Calculated properties

Task: estimate the r²SCAN result for Nb₄CuBe in No. 124.
Answer: E_form 0.0 eV/atom

Task: estimate the PBE0 result for BaCaNH in No. 160.
Answer: mean atomic volume 20 Å³/atom